Computed values

Q: What does MS0 give for a magnesium atom occupying a beryllium lattice site (Mg_Be) in CsBeCuS2 (cesium beryllium copper sulfide) (space group Cmme) (1 of 8 replaced) (remark: doubtful: it includes the strain energy of another functional's geometry)?
A: The substitution energy is -0.72 eV.